{"formula": "monoclinic HfO2", "sg": "P21/c", "case": "In on Hf's site next to a vacancy of O, on the O site with 3 Hf neighbours at a mean 2.08 Å, net spin 1 μB at charge 0 and 0 μB at charge -1", "xc": "r2SCAN meta-GGA", "remark": "one charge is never the lowest (negative U); the host also self-traps holes; such energies were too low in their lab check", "vertical emission energy if radiative (hole capture at charge -1) [eV]": 1.17, "vertical photoionization energy (hole release from charge 0) [eV]": 3.95}
{"formula": "4H-SiC", "sg": "P63mc", "case": "vacancy of Si, on the quasi-cubic site of Si, net spin 2 μB at charge -2 and 1 μB at charge -3", "xc": "HSE06 hybrid DFT", "remark": "such energies were too low in their lab check", "vertical emission energy if radiative (electron capture at charge -2) [eV]": 0.13, "vertical photoionization energy (electron release from charge -3) [eV]": 0.79, "vertical emission energy if radiative (hole capture at charge -3) [eV]": 2.35, "vertical photoionization energy (hole release from charge -2) [eV]": 3.01}
{"formula": "wurtzite GaN", "sg": "P6₃mc", "case": "substitutional Ag on the Ga site (Ag_Ga), net magnetization 2 μB (q = 0), 1 μB (q = -1)", "xc": "DD-r²SCAN", "remark": "such values missed their lab check", "vertical emission energy if radiative (electron capture at charge 0) [eV]": 1.79, "vertical photoionization energy (electron release from charge -1) [eV]": 2.62, "vertical emission energy if radiative (hole capture at charge -1) [eV]": 1.07, "vertical photoionization energy (hole release from charge 0) [eV]": 1.90}
{"formula": "diamond cubic Si", "case": "As–C defect pair (As_Si–C_Si), net magnetization 1 μB (q = 0), 0 μB (q = -1)", "xc": "HSE06 hybrid DFT", "remark": "the pair isn't bound at some charges; such energies were too low in their lab check", "vertical emission energy if radiative (electron capture at charge 0) [eV]": 0.09, "vertical photoionization energy (electron release from charge -1) [eV]": 0.38, "vertical emission energy if radiative (hole capture at charge -1) [eV]": 0.76, "vertical photoionization energy (hole release from charge 0) [eV]": 1.05}
{"formula": "β-Si₃N₄", "case": "substitutional Sb on the Si site (Sb_Si), net magnetization 0 μB (q = +1), 1 μB (q = 0)", "xc": "HISS", "remark": "one charge is never the lowest (negative U); such values missed their lab check", "vertical emission energy if radiative (electron capture at charge +1) [eV]": 1.20, "vertical photoionization energy (electron release from charge 0) [eV]": 3.98, "vertical emission energy if radiative (hole capture at charge 0) [eV]": 2.65, "vertical photoionization energy (hole release from charge +1) [eV]": 5.43}
{"formula": "monoclinic ZrO₂", "sg": "P2₁/c", "case": "interstitial H atom (Hᵢ), net magnetization 0 μB (q = +1), 1 μB (q = 0)", "xc": "DD-r²SCAN", "remark": "one charge is never the lowest (negative U); the host also self-traps holes; such values missed their lab check", "vertical emission energy if radiative (hole capture at charge 0) [eV]": 4.53}
{"formula": "Si2N2O", "sg": "Cmc21", "case": "Zn on Si's site, net spin 1 μB at charge -1 and 0 μB at charge -2", "xc": "r2SCAN meta-GGA", "remark": "such energies were too low in their lab check", "vertical emission energy if radiative (electron capture at charge -1) [eV]": 3.62, "vertical photoionization energy (electron release from charge -2) [eV]": 4.66, "vertical emission energy if radiative (hole capture at charge -2) [eV]": 0.97, "vertical photoionization energy (hole release from charge -1) [eV]": 2.01}
{"formula": "low quartz (SiO₂)", "case": "interstitial Ir atom (Irᵢ), N↑ − N↓ equivalent to 1 μB at q = +2 and 2 μB at q = +1, higher-lying local minimum at q = +1", "xc": "HSE06 hybrid DFT", "remark": "a lower electronic state was found; such energies were too low in their lab check", "vertical emission energy if radiative (electron capture at charge +2) [eV]": 3.22, "vertical photoionization energy (electron release from charge +1) [eV]": 6.75, "vertical emission energy if radiative (hole capture at charge +1) [eV]": 1.07, "vertical photoionization energy (hole release from charge +2) [eV]": 4.60}